Simulation summary

gas-phase DEA reaction IrCl(CO) + e⁻ → Ir(CO) + Cl⁻
functional: PBE0-D3(BJ)//ωB97X-D3(BJ)
remark: not checked against measurements
thermochemical threshold energy at 0 K: -0.01 eV

the gas-phase dissociative ionization e⁻ + AlMe2(hfac) → AlMe2⁺ + hfac + 2 e⁻, hfac: hexafluoroacetylacetonato
functional: r2SCAN-D4//ωB97X-D3(BJ)
remark: not checked against measurements
thermochemical threshold energy at 0 K: 12.14 eV

gas-phase dissociative ionization e⁻ + c-C5HF7 → C5HF6 (SMILES F[C]1C(F)=CC(F)(F)C1(F)F) + F⁺ + 2 e⁻, parent molecule: 1,3,3,4,4,5,5-heptafluorocyclopentene
functional: B2GP-PLYP-D3(BJ)//ωB97X-D3(BJ)
remark: this method's mean absolute error is over its lab check's limit
thermochemical threshold energy at 0 K: 21.79 eV

gas-phase DEA pathway from Sn(OH)<sub>3</sub> to the fragment anion OH⁻ and its neutral counterpart Sn(OH)<sub>2</sub>
functional: ωB97M-V//ωB97X-D3(BJ)
remark: not checked against measurements
thermochemical threshold energy at 0 K: 0.06 eV

gas-phase dissociative ionization e⁻ + nacnac → CH3NC(CH3)CHC(CH3)NCH2 + H⁺ + 2 e⁻, parent molecule: the neutral radical of the N,N'-dimethyl-2,4-pentanediiminato ligand
functional: ωB97M-V//ωB97X-D3(BJ)
remark: not checked against measurements
thermochemical threshold energy at 0 K: 15.51 eV

the gas-phase ion-pair formation e⁻ + SFBr → SBr⁺ + F⁻ + e⁻
functional: CCSD(T)//ωB97X-D3(BJ)
remark: not checked against measurements
thermochemical threshold energy at 0 K: 9.43 eV

gas-phase negative-ion formation process OF + e⁻ → F⁻ + O
functional: CCSD(T)//ωB97X-D3(BJ)
remark: not checked against measurements
thermochemical threshold energy at 0 K: -1.22 eV

gas-phase dissociative ionization e⁻ + AsHMe2 → AsMe2 + H⁺ + 2 e⁻
functional: r2SCAN-D4//ωB97X-D3(BJ)
remark: not checked against measurements
thermochemical threshold energy at 0 K: 16.57 eV

ionizing electron–Al(SiCl3)Cl2 collision in the gas phase that yields the AlCl2 cation, a neutral SiCl3 fragment and 2 free electrons
functional: CCSD(T)//ωB97X-D3(BJ)
remark: not checked against measurements
thermochemical threshold energy at 0 K: 10.88 eV

SiH<sub>3</sub> + F⁺ + 2e⁻ channel in the electron ionization of gas-phase SiH<sub>3</sub>F
functional: B2GP-PLYP-D3(BJ)//ωB97X-D3(BJ)
remark: not checked against measurements
thermochemical threshold energy at 0 K: 23.77 eV

dissociative attachment process e + HfCl<sub>4</sub>(PH<sub>3</sub>) → Cl + HfCl<sub>3</sub>(PH<sub>3</sub>)⁻ in the gas phase
functional: ωB97M-V//ωB97X-D3(BJ)
remark: not checked against measurements; a ground state's spin is unsure
thermochemical threshold energy at 0 K: 4.05 eV

the gas-phase dissociative ionization e⁻ + SnH2Ph → SnHPh⁺ + H + 2 e⁻
functional: B2GP-PLYP-D3(BJ)//ωB97X-D3(BJ)
remark: not checked against measurements
thermochemical threshold energy at 0 K: 9.61 eV

gas-phase ion-pair formation e⁻ + Ru(acac)(CO)2 → Ru(CO)2⁺ + acac⁻ + e⁻, acac: acetylacetonato
functional: r2SCAN-D4//ωB97X-D3(BJ)
remark: not checked against measurements
thermochemical threshold energy at 0 K: 9.33 eV

the gas-phase dissociative electron attachment e⁻ + AlCl(OSiMe3) → Al(OSiMe3) + Cl⁻
functional: r2SCAN-D4//ωB97X-D3(BJ)
remark: not checked against measurements
thermochemical threshold energy at 0 K: -0.27 eV

the gas-phase dissociative electron attachment e⁻ + Mg(iPr-amd)2 → Mg(iPr-amd) + iPr-amd⁻, iPr-amd: N,N'-diisopropylacetamidinato
functional: ωB97M-V//ωB97X-D3(BJ)
remark: not checked against measurements
thermochemical threshold energy at 0 K: 2.79 eV

the gas-phase dissociative ionization e⁻ + SbF2Br → SbF2⁺ + Br + 2 e⁻
functional: B2GP-PLYP-D3(BJ)//ωB97X-D3(BJ)
remark: not checked against measurements
thermochemical threshold energy at 0 K: 11.63 eV

gas-phase dissociative electron attachment e⁻ + Me2C=CH2 → CH3C(CH)CH3⁻ + H, parent molecule: isobutene
functional: B2GP-PLYP-D3(BJ)//ωB97X-D3(BJ)
remark: not checked against measurements
thermochemical threshold energy at 0 K: 4.06 eV

the gas-phase dissociative electron attachment e⁻ + AlCl3(SMe2) → AlCl2(SMe2)⁻ (as loosely held pieces) + Cl
functional: B2GP-PLYP-D3(BJ)//ωB97X-D3(BJ)
remark: not checked against measurements
thermochemical threshold energy at 0 K: 3.62 eV

gas-phase dissociative ionization e⁻ + SiCl2(OMe) → SiCl2⁺ + OCH3 + 2 e⁻
functional: r2SCAN-D4//ωB97X-D3(BJ)
remark: not checked against measurements
thermochemical threshold energy at 0 K: 12.44 eV

gas-phase dissociative ionization e⁻ + Si(OEt)4 → Si(OEt)3 + OEt⁺ (rearranged) + 2 e⁻
functional: ωB97M-V//ωB97X-D3(BJ)
remark: not checked against measurements
thermochemical threshold energy at 0 K: 11.64 eV

gas-phase ion-pair formation e⁻ + GaMeBr → GaBr⁻ + CH3⁺ + e⁻
functional: r2SCAN-D4//ωB97X-D3(BJ)
remark: not checked against measurements
thermochemical threshold energy at 0 K: 10.61 eV

gas-phase dissociative electron attachment e⁻ + Hf(EtCp)(NMe2)2 → Hf(EtCp)(NMe2)⁻ + NMe2
functional: PBE0-D3(BJ)//ωB97X-D3(BJ)
remark: not checked against measurements
thermochemical threshold energy at 0 K: 3.62 eV

gas-phase reaction e + MoF<sub>5</sub>(NCO) → NCO⁺ + MoF<sub>5</sub> + 2e
functional: r2SCAN-D4//ωB97X-D3(BJ)
remark: not checked against measurements
thermochemical threshold energy at 0 K: 14.57 eV

the gas-phase dissociative electron attachment e⁻ + ZnEt(NEt2) → Zn(NEt2) + C2H5⁻
functional: B2GP-PLYP-D3(BJ)//ωB97X-D3(BJ)
remark: not checked against measurements
thermochemical threshold energy at 0 K: 3.30 eV

gas-phase dissociative ionization e⁻ + Si(NMe2)3(OH) → Si(NMe2)3⁺ + OH + 2 e⁻
functional: ωB97M-V//ωB97X-D3(BJ)
remark: not checked against measurements
thermochemical threshold energy at 0 K: 10.57 eV

gas-phase dissociative ionization e⁻ + Sb(vinyl)Cl2 → Sb(vinyl)Cl⁺ + Cl + 2 e⁻
functional: CCSD(T)//ωB97X-D3(BJ)
remark: not checked against measurements
thermochemical threshold energy at 0 K: 11.12 eV

dissociative attachment process e + SeHBr → H + SeBr⁻ in the gas phase
functional: r2SCAN-D4//ωB97X-D3(BJ)
remark: not checked against measurements
thermochemical threshold energy at 0 K: 0.56 eV

dissociative attachment process e + TiHF → F + TiH⁻ in the gas phase
functional: ωB97M-V//ωB97X-D3(BJ)
remark: not checked against measurements
thermochemical threshold energy at 0 K: 5.65 eV

the gas-phase dissociative ionization e⁻ + GeMe2I → GeMeI + CH3⁺ + 2 e⁻
functional: ωB97M-V//ωB97X-D3(BJ)
remark: not checked against measurements
thermochemical threshold energy at 0 K: 11.45 eV

gas-phase dissociative electron attachment e⁻ + Pd(acac)2 → Pd(acac)⁻ + acac, acac: acetylacetonato
functional: B2GP-PLYP-D3(BJ)//ωB97X-D3(BJ)
remark: not checked against measurements
thermochemical threshold energy at 0 K: 2.67 eV

gas-phase dissociative electron attachment e⁻ + SeH(NHMe) → SeH + NHMe⁻
functional: r2SCAN-D4//ωB97X-D3(BJ)
remark: not checked against measurements
thermochemical threshold energy at 0 K: 1.76 eV

the gas-phase dissociative ionization e⁻ + RhCp(CO)(PF3) → RhCp(CO) + PF3⁺ + 2 e⁻
functional: PBE0-D3(BJ)//ωB97X-D3(BJ)
remark: not checked against measurements; a ground state's spin is unsure
thermochemical threshold energy at 0 K: 13.63 eV